Computed values

Formula	Symmetry	Case	Functional	Remark	Result
amorphous InGaZnO4 with 6.9 OH per nm²	-	Mo(CO)6 adsorbed, 1.16 nm² cell	transition-state theory on r2SCAN+rVV10	not checked against measurements; one patch of a glass that a learned potential made; the slab has a lower form	Arrhenius activation energy of molecular desorption (250 °C) 0.64 eV; log10 of the prefactor of molecular desorption in s⁻¹ (250 °C) 17.0; log10 of the rate constant of molecular desorption in s⁻¹ (150 °C) 9.3; log10 of the rate constant of molecular desorption in s⁻¹ (250 °C) 10.8; log10 of the rate constant of molecular desorption in s⁻¹ (350 °C) 11.8; log10 of the rate constant of molecular desorption in s⁻¹ (450 °C) 12.5
α-Al₂O₃	-	defect pair of Cl substituting for O and C substituting for O (Cl_O–C_O), charge +1	DFT (r2SCAN)	-	Bader charge of Al (mean over 2 atoms 2.6 Å from the defect's centre) 2.50 e; Bader charge of Al (one atom 2.8 Å from the defect's centre) 2.49 e; Bader charge of O (one atom 3.1 Å from the defect's centre) -1.68 e; Bader charge of O (one atom 3.2 Å from the defect's centre) -1.67 e; Bader charge of O (one atom 3.3 Å from the defect's centre) -1.68 e; Bader charge of O (mean over 2 atoms 3.6 Å from the defect's centre) -1.67 e
amorphous SiO₂ with 4.1 Si-CH₃ groups/nm²	-	(cyclopentadienyl)tris(dimethylamido)hafnium adsorbed, 1.45 nm² cell, gas at 10 Pa	transition-state theory on optB88-vdW//r2SCAN+rVV10	not checked against measurements; one patch of a glass that a learned potential made; the slab may have a lower form	log10 of the equilibrium fractional coverage by the intact molecule, ignoring reactions (250 °C) -5.6
mono-H-terminated Si(111), one H per top-layer Si	-	etch step (*Si)3SiH + HBr(g) → (*Si)2SiHBr + *SiH (HBr breaking the Si-Si back bond), 1.15 nm² cell	transition-state theory on HSE06-D3(BJ)//r2SCAN+rVV10	r2SCAN+rVV10 missed its lab check on barriers	log10 of the rate of crossing the barrier in s⁻¹ (from the gas at 1 Torr, per free site, 25 °C) -21.4; log10 of the rate of crossing the barrier in s⁻¹ (from the gas at 1 Torr, per free site, 250 °C) -10.8; log10 of the rate of crossing the barrier in s⁻¹ (from the gas at 1 Torr, per free site, 600 °C) -5.1; log10 of the rate constant of crossing the barrier in s⁻¹ (from the adsorbed state, 25 °C) -15.0; log10 of the rate constant of crossing the barrier in s⁻¹ (from the adsorbed state, 250 °C) -3.3
TaAs	I41md	free-standing 0.95 nm diameter [110] nanowire, 20 atoms per repeat, as Ta10As10	DFT (r2SCAN)	-	share of the bulk's bonds lost in the ideal cut (bonds of up to 3.13 Å) 23 %; share of undercoordinated atoms in the ideal cut 70 %
pristine Pt(111)	-	one impact of a neutral 14.3 eV Xe atom, incident at 45° from the normal, on a line that passes 0.88 Å from Pt at the top and 1.29 Å from Pt at the top, slab at 0 K, depths below the host's highest atom, negative above it	r2SCAN molecular dynamics	one trajectory, not a mean	kinetic energy of the slab (at 1.3 fs) 0.00 eV; kinetic energy of the slab (at 16.5 fs) 0.00 eV; kinetic energy of the slab (at 30.6 fs) 0.00 eV; kinetic energy of the slab (at 44.8 fs) 0.00 eV; kinetic energy of the slab (at 59.1 fs) 0.01 eV; kinetic energy of the slab (at 73.9 fs) 0.14 eV
Hf(NMe2)4 adsorbed on β-Si3N4(0001) with 6.0 OH and 6.0 NH per nm²	-	coverage 0.67 per nm², intact	HSE06-D3//r2SCAN+rVV10	not checked against measurements; the surface is metastable, as it has a lower form; at best metastable, as a reacted form is lower in r2SCAN+rVV10	adsorption energy (negative if bound) -1.03 eV
(001)-oriented SnF₄ surface	-	reaction Sn(hfac)2* + F* + Hhfac(g) → Sn(hfac)3* + HF(g) at a top Sn atom (originally bonded to 6 F), 1.65 nm² cell	HSE06-D3(BJ)//r2SCAN+rVV10	not checked against measurements; a state may be metastable; crowded by its periodic images	reaction energy of the ligand's uptake 1.03 eV